Calculated properties

Within HSE06 on r2SCAN geometries, Si-rich a-SiN:H (13% H) containing one added Sn atom (charge +4, Fermi level at mid-gap, mean over cells' lowest sites) (remark: not checked against measurements; the glass is a bond-switching model) is found to have a formation energy with μ_Sn set to the energy of an isolated Sn atom of 3.95 eV. Within r2SCAN+rVV10//rev-vdW-DF2, CO_ad → Cad + O_ad on the (100) surface of Rh (remark: not checked against measurements) is found to have a reaction energy relative to isolated adsorbed species, without coadsorbate interactions of 0.05 eV. Al on C's site next to N on C's site in C [Fd-3m] (charge +1, spin 1/2, about Cs symmetry, nucleus: C with 4 C at 1.49 to 1.56 Å, 1.49 Å from the atom with the most spin, mean of 2 alike) was studied in r2SCAN on HSE06 geometries (remark: probably depends on the cell's size), where its integrated spin magnetization in the atom's Voronoi volume equals 0.007 electrons. Silver on the zirconium site in monoclinic zirconia (net spin 1 μB at charge 0 and 0 μB at charge -1) was studied in r²SCAN (remark: one charge is never the lowest (negative U); the same atoms are lower as another defect; the host also self-traps holes; such energies were too low in their lab check), where its vertical absorption energy for exciting a valence band electron to the defect at charge 0 equals 1.67 eV. Nb on Mg's site in MgO [Fm-3m] (charge 0, spin 3/2, about Oh symmetry, nucleus: Nb with 6 O at 2.21 Å, part of the defect and with the most spin) was studied in r2SCAN on HSE06 geometries (remark: transition-metal guests' couplings missed their lab check; much of the isotropic part may be the PAW potential's error; the PAW potential put a test molecule's isotropic part far off; the orbital term is left out, and may be large; in a test radical the isotropic part was over 25% off the all-electron value), where its ⁹³Nb Fermi contact hyperfine coupling a_iso equals -247 MHz. Within r2SCAN on HSE06 geometries, a complex of titanium on the aluminum site and zirconium on the aluminum site in 2H-aluminum nitride (charge 0, spin 1, about Cs symmetry, nucleus: Zr with 5 N at 2.03 to 2.70 Å, part of the defect, 2.81 Å from the atom with the most spin) (remark: hardly checked against measurements for such a metal; the ground state is unsure; much of the isotropic part may be the PAW potential's error; the isotropic part is numerically unsure by about 3 MHz; the orbital term is left out, and may be large; the isotropic part lacks core polarization; in a test radical the isotropic part was over 25% off the all-electron value) is found to have an isotropic ⁹¹Zr HFCC of 6.06 MHz. The nitrogen interstitial in Ni2Al3 [P-3m1] (under 1 bar of N2, if no compound forms) was studied in PBEsol on rescaled r2SCAN geometries (remark: not checked against measurements; the lowest interstitial has a host atom off its site, which may take a high barrier to reach; in the undisturbed crystal it would dissolve less, bind to vacancies more strongly and perhaps move faster), where its log10 of the nitrogen solubility (atoms per host atom) at 100 °C equals -11.5, its log10 of the nitrogen solubility (atoms per host atom) at 400 °C equals -8.0 and its log10 of the nitrogen solubility (atoms per host atom) at 800 °C equals -6.4. an N vacancy with added 2 F near the interface of Al2O3 on GaN(0001) (0.9 Å into the GaN from interface 2, the N face, (000-1), of GaN against Al2O3) was studied in HSE (remark: one site in one model; includes a wider rearrangement of the stack; its depth differs with its charge; not checked against measurements), where its total energy gain from adding 2 free F atoms, charge state +1 throughout equals 8.76 eV, its binding energy relative to 2 free F atoms (positive if bound), Fermi level at mid-gap of GaN equals 8.76 eV and its energy to remove 2 F atoms to the free-atom limit, Fermi level at the bottom of the GaN conduction band equals 8.76 eV. Within ωB97M-V//r2SCAN+rVV10, hexafluoroacetylacetone (enol) adsorbed on a free monolayer of h-BN (coverage 0.74 per nm², intact) (remark: not checked against measurements) is found to have an E_ads (negative for stable adsorption) of -0.65 eV. Within r²SCAN, a complex of sulfur on the carbon site and a vacant carbon site in 4H-silicon carbide (4H polytype, charge +2, on the C site with 4 Si at 1.89 Å and the C site with 4 Si at 1.88 to 1.90 Å) (remark: such values missed their lab check; the frozen core may make Si's shifts 10 to 20% too large) is found to have an initial-state shift in Si 2p core-electron binding energy (ΔCEBE) from its perfect-crystal value, for a single atom 1.4 Å from the defect center of 1.26 eV, a Si 2p BE(defective) − BE(pristine), initial state only, 2-atom mean for the lower-valued of 2 kinds of site at 2.4 Å from the defect centre of 1.04 eV, an initial-state Si 2p core-level shift (CLS, binding-energy scale) from pristine bulk for one atom in the shell 2.4 Å from the defect center, higher in value of the shell's 2 site classes of 1.32 eV, an initial-state shift in Si 2p core-electron binding energy (ΔCEBE) from its perfect-crystal value, for a single atom 3.2 Å from the defect center of 0.64 eV and an initial-state EB(defective) − EB(pristine) for Si 2p, averaged over 2 atoms 3.3 Å from the defect center of 1.29 eV. an Mo-site Ti substitution at the coincidence interface joining tetragonal MoSi2(110) to Si-terminated 3C-SiC(111) (one solute atom per 0.71 nm², matched at 4:9 surface cells, rotated by 0.1°, SiC strained by -2% and -2.3%) was studied in GGA-PBEsol (remark: not checked against measurements; an idealized interface, with no sites tried inside the SiC), where its minimum segregation energy over all sites, relative to a substitutional site in bulk MoSi2 (negative if bound) equals -0.84 eV. The reaction Si-O + H2S → Si-SH + H-O of one molecule with one Si-O bond in phosphorus-doped oxide (PSG) with 1 P per 8 Si (Si32P4O74 cell) (at one 1.61 Å bond picked as typical, with the attacked Si bonded to 4 O, and the leaving O to 2 Si at an angle of 158° to the bond, with the molecule beside it, before it reacts) was studied in r2SCAN+rVV10 (remark: the glass is a bond-switching model), where its Si···O separation of the attacked centre and the leaving atom equals 1.62 Å, its d(Si–S) between the attacked atom and the S from the molecule equals 4.01 Å, its distance between the S of the molecule and the transferred H equals 1.34 Å and its separation between the departing oxygen and the hydrogen being transferred equals 4.00 Å. Within r²SCAN, interstitial Au in ZrSiO4 [I41/amd] (in the lowest form on its migration path) (remark: not checked against measurements) is found to have a trace of the relaxation volume tensor for q = +1, EF at the VBM of 14.4 Å3 and a defect relaxation volume in charge state +1 at EF = E_CBM of 18.8 Å3. Within B2GP-PLYP-D3(BJ)//ωB97X-D3(BJ), the gas-phase ion-pair formation e⁻ + SiCl2(NMe2)2 → SiCl2(NMe2)⁻ + NMe2⁺ (rearranged) + e⁻ (remark: not checked against measurements) is found to have a 0 K thermochemical limit for the reaction of 7.70 eV. Within PBEsol ΔSCF on HSE06 geometries, an N atom (bonded to 3 Si at 1.68 to 1.77 Å; bonded to the added Si; 6.5 Å into the amorphous Si3N4 from the other interface) at interstitial Si (charge 0; 6.6 Å into the amorphous Si3N4 from the interface) in a stack of SiO2 on Si3N4 (remark: atoms' shifts narrowly missed their lab check; one small model of the interface; includes a wider rearrangement of the stack; a bond of the stack has broken; not converged with the cell's size) is found to have a nitrogen 1s binding energy minus its average over the interior of the amorphous Si3N4 lacking the defect of -0.58 eV and an initial-state term of the N 1s XPS chemical shift, measured from the mean peak position within the amorphous Si3N4 layer of the model without the defect of -0.63 eV. Within r²SCAN, Mn on Hf's site in HfC [Fm-3m] (rich limits set by the pure elements or spontaneous vacancies, ignoring other compounds) (remark: not checked against measurements) is found to have a Mn impurity formation energy in the Hf-rich limit, referenced to bulk Mn of 2.81 eV and a Mn impurity formation energy in the C-rich limit, referenced to bulk Mn of 1.37 eV. Within r2SCAN+rVV10 on r2SCAN geometries, an extra Co atom in amorphous Hf2Si2O5N2 (mean over cells' lowest sites) (remark: not checked against measurements; a learned potential made the glass) is found to have an ε(+2/+1) − Ev of 1.85 eV, an ε(+1/0) − Ev of 2.19 eV and an ε(0/-1) − Ev of 2.55 eV. Within r²SCAN, magnesium diffusion via vacancies in purple plague (AuAl2) [Fm-3m] (on Al's site, paired with a vacancy of Al) is found to have a Bader charge on Mg at the saddle point of 1.58 e, a μ(Mg) at the transition state of 0 μB, a relaxation volume at the saddle point of 6.2 Å3, a minimum Mg-Au distance at the transition state of 2.67 Å and a minimum Mg-Al distance at the transition state of 3.02 Å. Within detailed balance with unit sticking on optB88-vdW//rev-vdW-DF2, SiI3N(C(CH3)(NCH(CH3)2))(CH(CH3)2) adsorbed on Ni/Si-terminated NiSi(010) (axes b < a < c) (remark: the same calculation in rev-vdW-DF2 missed its lab check on binding energies; the surface itself rearranges; a lower, chelated state may have been missed) is found to have a log10 k_des(200 °C) in s⁻¹ of 8.0, a log10 k_des(300 °C) in s⁻¹ of 9.8 and a log10 k_des(400 °C) in s⁻¹ of 11.0. Within LDA, O-doped layered hexagonal AlN, held flat, with O on 6.25% of anion sites and 2.08% of cation sites vacant for compensation (clamped to the wurtzite phase's (0001) plane at +1% biaxial strain, Al47N45O3 cell) (remark: not checked against measurements) is found to have an a-axis lattice parameter of 3.120 Å and a unit-cell parameter c of 4.286 Å. Within r2SCAN+rVV10, a gain peak (mostly the antisymmetric deformation of CH3 bonded to Si; the higher in wavenumber of 2 such) in the infrared difference spectrum (after less before, reacting groups only, field normal to the surface, 20 cm-1 line width) of the step SiMe3Cl → SiMe3* + Cl* on bare TiN(100) (1.2 nm² cell) (remark: not checked against measurements; the product may have lower forms) is found to have an integrated absorption intensity A gained per cell, as for one IR line of equal height of 1.1 km/mol. the gas-phase ion-pair formation e⁻ + Mg(tBu)2 → Mg(tBu)⁻ + tBu⁺ + e⁻ was studied in B2GP-PLYP-D3(BJ)//ωB97X-D3(BJ) (remark: not checked against measurements), where its 0 K thermochemical limit for the reaction equals 7.70 eV. the reaction NiCp(NO)* → Ni(NO)* + (Cp)* on Ni-terminated δ-Ni2Si(100) (axes b < a < c) precovered with 7.6 H per nm² (1.05 nm² cell) was studied in optB88-vdW//rev-vdW-DF2 (remark: the same calculation in rev-vdW-DF2 missed its lab check on clean surfaces' barriers; the layer rearranges into a higher form than its reference, and a lower one may exist; the barrier may be too high, as the path starts above the reactants' lowest state), where its activation energy from the adsorbed reactant equals 1.58 eV. Within RPBE on r2SCAN geometries, titanium on the iridium site in iridium monosilicide (IrSi) [Pnma] (rich limits set by the pure elements or spontaneous vacancies, ignoring other compounds) (remark: not checked against measurements) is found to have a Ti impurity formation energy in the Ir-rich limit, referenced to bulk Ti of -0.03 eV and a Ti impurity formation energy in the Si-rich limit, referenced to bulk Ti of -1.36 eV.